Calculated properties

amorphous InGaZnO4 of low density (5.24 g/cm³), O vacancy holding one H (charge 0; with one electron trapped on metals) by HSE06 on r²SCAN geometries (remark: not checked against measurements; a learned potential made the glass; such forms are almost never the stable ones; some sites may ionize in a larger cell; some sites aren't minima in HSE06) => SD of the complete ESR hyperfine pattern from In, Ga and H (14-site average) 348.1 mT, smallest overall electron spin resonance rms line width due to In, Ga and H hyperfine structure among 14 sites 50.1 mT, largest overall EPR linewidth (standard deviation) from In, Ga and H hyperfine interactions across 14 sites 741.8 mT, 1σ variation in the total rms hyperfine broadening of the ESR spectrum by In, Ga and H nuclei over 14 sites 255.1 mT